DFT results

monoclinic beryllium diphosphide [C2/c, monoclinic] / G₀W₀@r²SCAN / calculated least direct gap by G0W0 with spin-orbit coupling 1.89 eV / calculated excess of the least direct gap over the band gap by G0W0 with spin-orbit coupling 0.10 eV